| compound | symmetry | case | functional | result |
|---|---|---|---|---|
| clinopyroxene magnesium metagermanate (001) | - | thickness t = 5.1 Å | vdW-DF2 | electron affinity 4.10 eV |
| rhombohedral TaSeTe | R3m | nanosheet, 2-layer | PBE+D3(BJ) | density of states within about 0.2 eV of the Fermi level 0.886 states/eV per atom |
| LiInSe2 | Pna21 | (010) surface, 8.6 Å film | DFT (PBE) | ionization potential 6.02 eV |
| GaAlO3 | R3c | (11-20) surface, 7.3 Å film | HSE06@PBE | ionization potential 8.38 eV |